Calculated properties

Formula & System & Method & Remark & Result \\
\hline
amorphous Al2O3 with 7.2 F per nm² & reaction F* + MoCl5 → Cl* + MoFCl4 at a full inhibitor layer of aniline (bound by aniline → aniline*; 0.9 per nm²), 1.11 nm² cell & rev-vdW-DF2//r2SCAN+rVV10 & not checked against measurements; from a constrained structure, not a true saddle; one patch of a glass that a learned potential made; the products lie above the transition state; the slab has a lower form & E$_{TS}$ relative to the separated reactants -0.18 eV; E$_{TS}$(inhibited) − E$_{TS}$(uninhibited), each at its best site 0.17 eV \\
OH-terminated wz-CoO(0001), 5.7 bridge-bonded OH per nm², a model for cobalt's native oxide & reaction Ru(PhEt)(Et-chd) → Ru(PhEt)* + Et-chd (Ru(PhEt)(Et-chd) = (1-ethyl-1,4-cyclohexadiene)(ethylbenzene)ruthenium), surface cell area 1.40 nm² & optB88-vdW//r2SCAN+rVV10 & r2SCAN+rVV10 missed its lab check on barriers; a lower path may exist; this method nearly closes the oxide's gap & E$_{TS}$ relative to the separated reactants -0.12 eV \\
a-HfO$_{2}$ (6.7 OH/nm²) & reaction O-[C3H9Si]* + Hf(OiPr)4 → O-Hf(OiPr)3* + [C3H9Si]OiPr (Hf(OiPr)4 = tetraisopropoxohafnium) at a full inhibitor layer of (dimethylamino)trimethylsilane (bound by SiMe3(NMe2) + H* → SiC3H9* + C2H7N; 2.5 per nm²), surface cell area 1.19 nm² & ωB97M-V//r2SCAN+rVV10 & not checked against measurements; one patch of a glass that a learned potential made & E$_{TS}$ relative to the separated reactants -0.16 eV; reaction energy from the separated reactants to the adsorbed products -1.10 eV; overall reaction energy, separated reactants to separated products -0.57 eV \\
bare TiN(100) & reaction [C8H17O3P]H* + MoO2Cl2 → [C8H17O3P]MoOCl2(OH)* at a full inhibitor layer of octylphosphonic acid (bound by OctPO3H2 → PC8H18O3* + ½ H2; 5.0 per nm²), 1.78 nm² cell & rev-vdW-DF2//r2SCAN+rVV10 & not checked against measurements; the top may be a constrained point on the way into the layer; the top may be too high & E$_{TS}$ relative to the separated reactants 0.26 eV \\
clean Ru(0001) surface & reaction TiBr4 → TiBr4* (between the inhibitors) at a full inhibitor layer of butanethiol (bound by BuSH → C4H9S* + ½ H2; 5.7 per nm²), less one molecule per cell,, surface cell area 1.57 nm² & rev-vdW-DF2//r2SCAN+rVV10 & not checked against measurements; the inhibitors move aside, over an unknown barrier; the top may be a constrained point on the way into the layer & E$_{TS}$ relative to the separated reactants 0.48 eV \\
methylated amorphous SiO$_{2}$ as a model for SiOCH, with 2.8 Si–CH$_{3}$ nm⁻² and 1.4 OH nm⁻² & reaction O-[C3H9Si]* + Co(iPr-amd)2 → O-Co(iPr-amd)* + [C3H9Si]iPr-amd (Co(iPr-amd)2 = bis(N,N'-diisopropylacetamidinato)cobalt) at a full inhibitor layer of (dimethylamino)trimethylsilane (bound by SiMe3(NMe2) + H* → SiC3H9* + C2H7N; 0.7 per nm²), surface cell area 1.45 nm² & HSE06-D3(BJ)//r2SCAN+rVV10 & not checked against measurements; one patch of a glass that a learned potential made; the slab may have a lower form & E$_{TS}$ relative to the separated reactants 1.53 eV; E$_{a}$ from the adsorbed state 2.48 eV; reaction energy from the separated reactants to the adsorbed products 0.50 eV; overall reaction energy, separated reactants to separated products 1.28 eV \\
a-TiO$_{2}$ (4.1 OH nm⁻²) with adsorbed Mo(C$_{6}$H$_{6}$) formed from Mo(C$_{6}$H$_{6}$)$_{2}$ by release of C$_{6}$H$_{6}$ & reaction Mo(C6H6)* + H2 → MoH(C6H6·H)*, surface cell area 1.46 nm² & optB88-vdW//r2SCAN+rVV10 & not checked against measurements; a lower path may exist; one patch of a glass that a learned potential made; the precursor's own reaction is doubtful; the reference surface relaxed to a lower form & E$_{TS}$ relative to the separated reactants 0.32 eV \\
bare Cu(111) & reaction HfCp(NMe2)3 → Hf(C5H5)(NMe2)2* + NMe2* (HfCp(NMe2)3 = (cyclopentadienyl)tris(dimethylamido)hafnium) at a full inhibitor layer of butanoic acid (bound by nPrCOOH → C4H7O2* + ½ H2; 6.1 per nm²), less one molecule per cell,, 1.48 nm² cell & r2SCAN+rVV10 & not checked against measurements; a higher saddle may lie on the way; a surface atom is drawn up, over an unknown barrier; an unconfirmed saddle & E$_{TS}$ relative to the separated reactants 2.84 eV; E$_{a}$ from the adsorbed state 3.45 eV; E$_{TS}$(inhibited) − E$_{TS}$(uninhibited), each at its best site 3.61 eV \\
clean (010) surface of orthorhombic NiSi (Pnma, b < a and b < c) & reaction Ru(EtCp)2 → C14H17Ru* + H* (by C-H scission; Ru(EtCp)2 = bis(ethylcyclopentadienyl)ruthenium) at a full inhibitor layer of aniline (bound by aniline → C6H6N* + H*; 2.7 per nm²), surface cell area 1.13 nm² & optB88-vdW//r2SCAN+rVV10 & not checked against measurements; from a constrained structure, not a true saddle; the slab has a lower form; the top may be a constrained point on the way into the layer & E$_{TS}$ relative to the separated reactants 0.64 eV; E$_{TS}$(inhibited) − E$_{TS}$(uninhibited), each at its best site 1.61 eV \\
4H-SiC(0001), with one OH on each top Si atom & reaction O-H* + Mo(PhEt)2 → O-Mo(PhEt)(PhEt·H)* (Mo(PhEt)2 = bis(ethylbenzene)molybdenum), 0.98 nm² cell & rev-vdW-DF2//r2SCAN+rVV10 & r2SCAN+rVV10 missed its lab check on barriers; a lower path may exist; crowded by its periodic images; on the hexagonally stacked one of this polytype's two terraces & E$_{TS}$ relative to the separated reactants 1.61 eV \\
clean Mo(110) surface & reaction [C4H9S]* + InMe3 → Me* + [C4H9S]InMe2* (InMe3 = trimethylindium) at a full inhibitor layer of butanethiol (bound by BuSH → C4H9S* + ½ H2; 5.9 per nm²), less one molecule per cell,, surface cell area 1.54 nm² & rev-vdW-DF2//r2SCAN+rVV10 & not checked against measurements; from a constrained structure, not a true saddle; the top may be a constrained point on the way into the layer & E$_{TS}$ relative to the separated reactants 0.47 eV \\
clean NiAl (110) facet & reaction MoCl5 → MoCl4* + Cl* at a full inhibitor layer of butanethiol (bound by BuSH → C4H9S* + ½ H2; 6.5 per nm²), surface cell area 0.92 nm² & rev-vdW-DF2//r2SCAN+rVV10 & not checked against measurements; a higher saddle may lie on the way; a surface atom is drawn up, over an unknown barrier; an unconfirmed saddle; the inhibitors move aside, over an unknown barrier & E$_{TS}$ relative to the separated reactants 0.90 eV \\
amorphous Si$_{3}$N$_{4}$ surface with 4.3 NH$_{2}$ nm⁻² and 4.3 NH nm⁻² & reaction N-H* + HfCp(NMe2)3 → N-Hf(C5H5)(NMe2)2* + HNMe2 (HfCp(NMe2)3 = (cyclopentadienyl)tris(dimethylamido)hafnium), surface cell area 1.16 nm² & HSE06-D3(BJ)//r2SCAN+rVV10 & r2SCAN+rVV10 missed its lab check on barriers; its edge-sharing tetrahedra may be unusually reactive; one patch of a glass that a learned potential made; the slab has a lower form & E$_{TS}$ relative to the separated reactants -0.60 eV \\
clean W(110) surface & reaction HfCl4 → HfCl3* + Cl* at a full inhibitor layer of (tert-butyl)(dimethylamino)dimethylsilane (bound by SiMe2(tBu)(NMe2) → SiC8H20N* + ½ H2; 2.0 per nm²), less one molecule per cell,, surface cell area 1.48 nm² & optB88-vdW//r2SCAN+rVV10 & not checked against measurements & E$_{TS}$ relative to the separated reactants -2.55 eV; E$_{a}$ from the adsorbed state 0.54 eV; E$_{TS}$(inhibited) − E$_{TS}$(uninhibited), each at its best site -0.10 eV; reaction energy from the separated reactants to the adsorbed products -2.60 eV \\
clean (111) face of CoSi$_{2}$ exposing a Si-Co-Si triple layer & reaction HfCl4 → HfCl3* + Cl* at a full inhibitor layer of butanethiol (bound by BuSH → C4H9S* + H*; 3.6 per nm²), less one molecule per cell,, surface cell area 1.10 nm² & r2SCAN+rVV10 & not checked against measurements; the top may be a constrained point on the way into the layer & E$_{TS}$ relative to the separated reactants -0.51 eV; E$_{TS}$(inhibited) − E$_{TS}$(uninhibited), each at its best site 0.58 eV \\
bare Co(0001) & reaction [C2H5O]* + MoCl5 → Cl* + [C2H5O]MoCl4* at a full inhibitor layer of ethanol (bound by EtOH → C2H5O* + ½ H2; 5.4 per nm²), less one molecule per cell,, 1.47 nm² cell & optB88-vdW//r2SCAN+rVV10 & not checked against measurements; from a constrained structure, not a true saddle; its electronic state is in doubt; the reference layer relaxed to a lower form & E$_{TS}$ relative to the separated reactants -1.87 eV; E$_{a}$ from the adsorbed state 1.22 eV \\